Simulation summary

α-quartz SiO2 (space group P3221), complex of sulfur incorporated on the oxygen sublattice and hafnium incorporated on the silicon sublattice, charge -1, spin 1/2, about C1 symmetry, nucleus: S with 1 Si at 2.06 Å and 1 Hf at 2.42 Å, part of the defect, 2.42 Å from the atom with the most spin by HSE06 (remark: this charge is never the stable one) => quadrupole coupling eQVzz/h of ³³S -14.7 MHz, field-gradient asymmetry η 0.05, net spin on the atom (in its Voronoi cell) 0.117 electrons, net s spin on the atom (in its PAW sphere) 0.004 electrons, net p spin on the atom (in its PAW sphere) 0.065 electrons, net d spin on the atom (in its PAW sphere) 0.007 electrons
cubic diamond (C), complex of sulfur on a lattice site and sulfur on a lattice site, charge -1, spin 1/2, about Cs symmetry, nucleus: S with 5 C at 1.79 to 1.92 Å and 1 S at 2.35 Å, part of the defect, 2.35 Å from the atom with the most spin by PBEsol on HSE06 geometries => quadrupole coupling eQVzz/h of ³³S 14.5 MHz, net spin on the atom (in its Voronoi cell) 0.026 electrons
beta-Ga2O3, complex of sulfur incorporated on the oxygen sublattice and nitrogen incorporated on the oxygen sublattice, charge 0, spin 1/2, on the O site with 3 Ga at a mean 1.91 Å and the O site with 3 Ga at a mean 1.87 Å, about C1 symmetry, nucleus: S with 3 Ga at 2.19 to 2.28 Å, part of the defect, 3.21 Å from the atom with the most spin by PBEsol on HSE06 geometries (remark: this charge is never the stable one; the sign means little, as η is near 1) => quadrupole coupling eQVzz/h of ³³S 7.23 MHz
α-Ge, complex of silicon on a lattice site and sulfur on a lattice site, at the measured lattice, charge +1, spin 1/2, about Cs symmetry, nucleus: S with 1 Si at 2.26 Å and 2 Ge at 2.45 Å, part of the defect, 2.97 Å from the atom with the most spin by DD-PBE0 on HSE06 geometries => quadrupole coupling eQVzz/h of ³³S 18.7 MHz, net spin on the atom (in its Voronoi cell) 0.098 electrons
alpha-quartz GeO2 (space group P3121), sulfur incorporated on the oxygen sublattice, charge +1, spin 1/2, about C1 symmetry, nucleus: S with 2 Ge at 2.26 to 2.28 Å, part of the defect and with the most spin by PBEsol on HSE06 geometries (remark: a lower, rearranged state exists) => quadrupole coupling eQVzz/h of ³³S -19.0 MHz, net spin on the atom (in its Voronoi cell) 0.698 electrons
4H-SiC, complex of vanadium incorporated on the silicon sublattice and sulfur incorporated on the carbon sublattice, 4H polytype, charge +1, spin 1, on the quasi-cubic site of C and the quasi-cubic site of Si, about C3v symmetry, nucleus: S with 3 Si at 2.18 Å and 1 V at 2.31 Å, part of the defect, 2.31 Å from the atom with the most spin by DD-PBE0 on HSE06 geometries => quadrupole coupling eQVzz/h of ³³S 7.10 MHz, net spin on the atom (in its Voronoi cell) 0.040 electrons
BN (space group F-43m), S on N's site next to a vacancy of N, charge +1, spin 1/2, about Cs symmetry, nucleus: S with 4 B at 1.79 to 1.87 Å, part of the defect, 2.95 Å from the atom with the most spin by PBEsol on HSE06 geometries (remark: a lower, rearranged state exists) => quadrupole coupling eQVzz/h of ³³S -4.15 MHz, net spin on the atom (in its Voronoi cell) 0.019 electrons
baddeleyite-type HfO2, complex of sulfur incorporated on the oxygen sublattice and barium incorporated on the hafnium sublattice, charge -1, spin 1/2, on the O site with 3 Hf at a mean 2.08 Å, about C1 symmetry, nucleus: S with 2 O at 2.31 to 2.54 Å, 3 Hf at 2.45 to 2.71 Å and 1 Ba at 2.97 Å, part of the defect and with the most spin by r²SCAN on HSE06 geometries (remark: this charge is never the stable one) => quadrupole coupling eQVzz/h of ³³S -28.2 MHz, net spin on the atom (in its Voronoi cell) 0.550 electrons